compound  space group  case  theory  remark  ω_max(Γ) [cm⁻¹]
LuGa3Te4  #97  -  PET-OMat-S (machine-learned potential)  without LO-TO splitting  167
WMo2Si6  #21  +2% uniaxial strain parallel to [100]  PET-MAD-S 1.6 (machine-learned potential)  without LO-TO splitting  418